| Compound | Symmetry | Theory | Density of states within about 0.2 eV of the Fermi level [states/eV per atom] | Mean Fermi velocity [10⁵ m/s] |
|---|---|---|---|---|
| AuCu$_2$Zn | Pmmm | LDA | 0.277 | 10.02 |